DFT results

According to r²SCAN+rVV10, Au substituting for Pt in fluorite-type PtSn2 (Fm-3m) (1 in 8) has a density of states within about 0.4 eV of the Fermi level of 0.345 states/eV per atom.
At the GGA-PBEsol level, ZrRh2Cu (P4/mmm, #123) shows a density of states within about 0.4 eV of the Fermi level of 0.812 states/eV per atom.
According to HSE, Co_{Au} in L12-ordered Au3Cu (1 out of 24) has a density of states within about 0.4 eV of the Fermi level of 0.241 states/eV per atom, a spin polarisation near the Fermi level of -0.11 %, a net spin moment of the cell of 2.12 μB and a largest spin moment on one atom of 2.106 μB.
According to r²SCAN+rVV10, Zn_{Cu} (next to 8 Al and 4 Cu) in AgCu2Al4 (I4mm, #107) (1 out of 10) has a density of states within about 0.4 eV of the Fermi level of 0.326 states/eV per atom.
At the HSE level, Sn_{W} (14-fold site) in W (Pm-3n, #223) (1 out of 32) shows a density of states within about 0.4 eV of the Fermi level of 0.320 states/eV per atom.
According to AM05, a neutral Y vacancy in YSc3Ni4 (R-3m) (32-atom cell) has a density of states within about 0.4 eV of the Fermi level of 0.697 states/eV per atom.
According to r²SCAN, Ge_{C} in α-Ta2C (1 out of 9) has a density of states within about 0.4 eV of the Fermi level of 0.294 states/eV per atom.
At the r²SCAN level, Cu2HgSnS2Te2 (C2, #5) (remark: doubtful: the average over energy may be far from the value at the Fermi level itself, and can even change the other way) shows a density of states within about 0.4 eV of the Fermi level of 0.128 states/eV per atom.